First-principles data

We ran HSE06-D3(BJ)//r²SCAN+rVV10 on the reaction Si* + CH3OH(g) → Si(OCH3)* + H* (on O) at a top Si atom (originally bonded to 4 O) on amorphous SiO$_{2}$ with 1.4 free OH per nm² (cell area 1.45 nm²) (remark: not checked against measurements; one patch of a glass that a learned potential made; the site is in a strained three-membered ring; the surface is metastable, as it has a lower form) and found that its ligand uptake energy (negative = exothermic) is -1.90 eV.
We ran r²SCAN ΔSCF on r²SCAN+rVV10 geometries on a Si atom (bonded to 3 Cl and Si) of intact adsorbed Si2Cl6 on hydroxylated α-Al2O3(0001), with 15.3 bridging OH per nm² (coverage 0.73 per nm²) (remark: its lab check passed, but had no case like this; partly dissociated, with a bond stretched by over 18%; a bond of the surface opens) and found that its Si 2p3/2 BE (vs. E$_{vac}$ of the adsorbate-free surface, one-point calibration to experiment) is 106.44 eV.
When an O atom (bonded to 2 In, 1 Ga and 1 Zn; 3.91 Å from the defect) at an O vacancy (charge +2; the missing O was bonded to 1 In and 3 Zn; nearest metals Zn at 2.2 Å, In at 2.3 Å, Zn at 2.5 Å, Zn at 2.5 Å and Zn at 3.4 Å) in amorphous In-Ga-Zn-O (In:Ga:Zn = 3:1:2) is calculated with HSE06 on r²SCAN geometries (remark: such values missed their lab check; a learned potential made the glass), the ¹⁷O C_Q is 2.79 MHz.
We ran harmonic transition-state theory on RPBE//rev-vdW-DF2 on the reaction Ru(C6H6)(chd)* → Ru(cyclo[CCHCHCHCHCH])(chd)* + H* on Ru(0001) precovered with 7.5 NH per nm² (1.59 nm² cell, chd: 1,3-cyclohexadiene) (remark: may be too fast, as any rise to the separated fragments isn't counted) and found that its common logarithm of the reaction probability per surface collision from the gas phase at 300 °C, layer blocking not included is -20.3.